Q: What does r²SCAN on r²SCAN+rVV10 geometries give for a surface Al atom (bonded to 3 O, and to I of the adsorbate; 0.8 Å above the adsorbate-free surface's top heavy atom; one of 3 alike) beside reacted SiI4 (split into I3Si (on Al and O) and I (on Al)) on bare α-Al2O3(0001) (coverage 0.73 per nm²) (remark: other products may be lower)?
A: The ground-state partial charge on Al from Bader analysis is 2.42 e, the final-state Bader charge of Al, including the core-hole charge is 2.56 e and the difference between the highest and lowest initial-state Al 2p3/2 shifts of like atoms is 0.40 eV.